Simulation summary

## NbBaSb₂O₈ (space group P3̄m1)
PBEsol results
ΔHf: -1.88 eV per atom

## CaMgPb2P4 (space group I-4)
DD-RSH-CAM results
theoretical minimum direct band gap: 1.027 eV

## FeRbCl₃ (space group Pm3̄m), uniaxially strained by +0.75% along [001]
r²SCAN results
remark: doubtful: the cell isn't fully relaxed
mean atomic volume: 24.4 Å³ per atom

## PtRu₂Nb (space group P4/mmm)
PET-OMat-S (machine-learned potential) results
remark: without LO-TO splitting
highest optical phonon frequency at Γ: 194 cm-1